V8Co (#139) by PET-OMat-S (machine-learned potential) -> lowest optical phonon at the zone centre (negative if imaginary) 143.8 cm⁻¹
Sn7S5SeTe (#160) by MACE-MPA-0 (machine-learned potential) -> lowest optical phonon at the zone centre (negative if imaginary) -45.21 cm⁻¹
MgYRh2Si2 (#164) by DFT-PBEsol -> lowest optical phonon at the zone centre (negative if imaginary) 131.9 cm⁻¹
Pd9InPb2 (#164) by PET-OMat-S (machine-learned potential) -> lowest optical phonon at the zone centre (negative if imaginary) 56.62 cm⁻¹
MnNiAl2 (P4/mmm) by DFT-PBEsol -> lowest optical phonon at the zone centre (negative if imaginary) 184.7 cm⁻¹
rock-salt indium(III) nitride (#225), under biaxial strain of -2.4% in the (001) plane by DFT-PBEsol -> lowest optical phonon at the zone centre (negative if imaginary) 164.1 cm⁻¹
Cd4Ag4Bi3Sb (#107) by DFT-r2SCAN -> lowest optical phonon at the zone centre (negative if imaginary) 19.24 cm⁻¹
NiPtSe2 (#58) by MACE-MPA-0 (machine-learned potential) (remark: doubtful: it relaxed to a cell whose proportions differ from the given one's by over 8%) -> lowest optical phonon at the zone centre (negative if imaginary) -70.57 cm⁻¹
MgZnS2 (#115), under biaxial strain of +0.75% in the (001) plane by DFT-HSE06 -> lowest optical phonon at the zone centre (negative if imaginary) 109.1 cm⁻¹
CrRhPd6 (#123) by DFT-r2SCAN (remark: not the ground state; doubtful) -> lowest optical phonon at the zone centre (negative if imaginary) 77.83 cm⁻¹
BaCa2Sc4O9 (#166) by DFT-PBEsol -> lowest optical phonon at the zone centre (negative if imaginary) -219.0 cm⁻¹, mean electronic relative permittivity 4.476, long-wavelength refractive index (mean over directions) 2.115, birefringence (extraordinary less ordinary index) 0.075
C14H14B2N2O12Pt (#2), P = 4.5 GPa by rVV10 (remark: doubtful: the cell isn't fully relaxed) -> lowest optical phonon at the zone centre (negative if imaginary) 44.77 cm⁻¹
In4Al2Sb3As3 (#115) by GAM -> lowest optical phonon at the zone centre (negative if imaginary) 35.38 cm⁻¹
LaCr2SiGeC (#99) by DFT-PBEsol -> lowest optical phonon at the zone centre (negative if imaginary) 158.4 cm⁻¹
MgAl2Ga (I-4m2) by MACE-MPA-0 (machine-learned potential) -> lowest optical phonon at the zone centre (negative if imaginary) 124.5 cm⁻¹
Y2OsPt3Si4 (#115) by SevenNet-l3i5 (machine-learned potential) -> lowest optical phonon at the zone centre (negative if imaginary) 55.74 cm⁻¹
Pb2Sn2MgCdS6 (#5) by PET-OMAD-S (machine-learned potential) -> lowest optical phonon at the zone centre (negative if imaginary) -56.60 cm⁻¹
FePd2Ga (#123) by DFT-PBEsol -> lowest optical phonon at the zone centre (negative if imaginary) 91.65 cm⁻¹
Co2PtPd (#129) by DFT-r2SCAN -> lowest optical phonon at the zone centre (negative if imaginary) 57.72 cm⁻¹
BaSiF6 (R-3) by PET-MAD-S 1.6 (machine-learned potential) -> lowest optical phonon at the zone centre (negative if imaginary) 76.23 cm⁻¹
SrGaAlSe4 (#125) by MACE-MPA-0 (machine-learned potential) -> lowest optical phonon at the zone centre (negative if imaginary) 49.96 cm⁻¹
IrCu (#141) by DFT-PBEsol -> lowest optical phonon at the zone centre (negative if imaginary) 132.4 cm⁻¹
In2O2Te (#139) by DFT-HSE06 -> lowest optical phonon at the zone centre (negative if imaginary) -56.95 cm⁻¹
Fe2Mn (#164) by MACE-MPA-0 (machine-learned potential) -> lowest optical phonon at the zone centre (negative if imaginary) 124.0 cm⁻¹
Ge2ZrTiO6 (#6) by MACE-MPA-0 (machine-learned potential) -> lowest optical phonon at the zone centre (negative if imaginary) 88.14 cm⁻¹
Ag2PdO2 (Immm), +1% biaxial strain in the (010) plane by DFT (LDA) -> lowest optical phonon at the zone centre (negative if imaginary) 29.13 cm⁻¹
NiCo2CuSn2 (#71) by PET-OMat-S (machine-learned potential) -> lowest optical phonon at the zone centre (negative if imaginary) 82.39 cm⁻¹
Al3HfRh8 (#156) by MACE-MPA-0 (machine-learned potential) -> lowest optical phonon at the zone centre (negative if imaginary) -119.5 cm⁻¹
La2Y3LuO9 (#156) by SevenNet-0 (machine-learned potential) -> lowest optical phonon at the zone centre (negative if imaginary) 45.69 cm⁻¹
ZnYGaSe2Te2 (#5) by PET-OMat-S (machine-learned potential) -> lowest optical phonon at the zone centre (negative if imaginary) 34.51 cm⁻¹
C7H9NO6S (P-1) by SevenNet-l3i5+D3(BJ) (machine-learned potential) -> lowest optical phonon at the zone centre (negative if imaginary) 54.70 cm⁻¹
Na4K2I5Cl (#12) by SevenNet-l3i5 (machine-learned potential) -> lowest optical phonon at the zone centre (negative if imaginary) -40.06 cm⁻¹